elementary step cyclo[C(CH$_{2}$CH$_{3}$)CH$_{2}$CH$_{2}$CH$_{2}$CH$_{2}$]* → cyclo[C(CH$_{2}$CH$_{3}$)CH$_{2}$CH$_{2}$CH$_{2}$CH]* + H* on the Ru(10$\bar{1}$5) surface by optB88-vdW//rev-vdW-DF2 (remark: not checked against measurements) -> ΔE of reaction with adsorbates at infinite separation -0.71 eV
ring-opening step cyclo[C(CH$_{2}$CH$_{3}$)(O)CHCCHCH]* -> CH$_{3}$CH$_{2}$C(O)CHCCHCH* on the Ir(211) surface by rev-vdW-DF2 (remark: not checked against measurements) -> ΔE of reaction with adsorbates at infinite separation -0.86 eV
CH$_{3}$C(O)O* → CH$_{2}$C(O)O* + H* on Mo(110) by RPBE//rev-vdW-DF2 (remark: not checked against measurements) -> ΔE of reaction with adsorbates at infinite separation -0.08 eV
Si(100)-(2×1) with two H per dimer, one on each dimer atom, reaction Si-H* + Mo(cht)(CO)3 → Si-Mo(CO)3(cht·H)* (Mo(cht)(CO)3 = tricarbonyl(cycloheptatriene)molybdenum), 1.18 nm² cell by optB88-vdW//r²SCAN+rVV10 (remark: not checked against measurements) -> adsorbed-product state energy with respect to the isolated reactants -0.34 eV
amorphous Si$_{3}$N$_{4}$ with surface concentrations [F] = 4.3 nm⁻² and [NH] = 4.3 nm⁻², etch step (*N)3SiF + CHF3(g) → (*N)2SiF2 + *N(CHF2) (CHF3 breaking the Si-N back bond), at the Si that starts bonded to F at 1.58, N at 1.73, N at 1.77 and N at 1.80 Å, whose 1.73 Å bond breaks, 1.16 nm² cell by r²SCAN+rVV10 (remark: not checked against measurements; its edge-sharing tetrahedra may be unusually reactive; one patch of a glass that a learned potential made; one site of one small amorphous model; the surface is metastable, as it has a lower form) -> product energy minus the sum of the isolated reactant energies 0.59 eV
hydrogen transfer from adsorbed SiH$_{4}$ to the Si-terminated (10$\bar{1}$1) surface of hexagonal MoSi$_{2}$ to form adsorbed SiH$_{3}$ by rev-vdW-DF2 (remark: not checked against measurements) -> ΔE of reaction with adsorbates at infinite separation -1.01 eV
a-SiO$_{2}$ with an OH site density of 4.1 sites/nm², reaction WF6 → WF5* + F* at a full inhibitor layer of acetic acid (bound by AcOH + OH* → C2H3O2* + H2O; 3.4 per nm²), 1.45 nm² cell by optB88-vdW//r²SCAN+rVV10 (remark: not checked against measurements; one patch of a glass that a learned potential made; other bonds change too; the slab has a lower form) -> adsorbed-product state energy with respect to the isolated reactants -0.22 eV
the reaction CH3CH(CH3)NCHCHNC(CH2)CH3* → CH3CH(CH3)NCHCHNC(CH)CH3* + H* on Al/Ni-terminated NiAl(110) by optB88-vdW//rev-vdW-DF2 (remark: not checked against measurements) -> ΔE of reaction with adsorbates at infinite separation 0.04 eV
TiN(111) + 1 ML O (next-layer N sites) + 1/3 ML H (on O), reaction O-H* + MoCl5 → O-MoCl4* + HCl, 0.93 nm² cell by r²SCAN+rVV10 (remark: not checked against measurements) -> adsorbed-product state energy with respect to the isolated reactants -1.40 eV, reaction energy including product desorption, relative to the separated reactants -1.20 eV, gaseous product desorption energy 0.20 eV
the reaction Mo((CH3)3CN)2(N(CH3)2)2* → Mo((CH3)3CN)2(CH3NCH2)(N(CH3)2)* + H* on Mo/N-terminated β-Mo2N(001) by optB88-vdW//rev-vdW-DF2 (remark: this method puts whole depositions too far uphill; the program warned about an electronic state) -> ΔE of reaction with adsorbates at infinite separation -0.02 eV
amorphous Al2O3 with 7.2 OH per nm², reaction O-H* + MoOF4 → O-MoOF3* + HF, 1.11 nm² cell by HSE06-D3(BJ)//r²SCAN+rVV10 (remark: not checked against measurements; one patch of a glass that a learned potential made; other bonds change too; the slab has a lower form) -> adsorbed-product state energy with respect to the isolated reactants -1.69 eV, reaction energy including product desorption, relative to the separated reactants -1.29 eV, gaseous product desorption energy 0.40 eV
the reaction CH3NCH2* → CH3NCH* + H* on Ni-terminated δ-Ni2Si(100) (axes b < a < c) by rev-vdW-DF2 (remark: not checked against measurements) -> ΔE of reaction with adsorbates at infinite separation -0.01 eV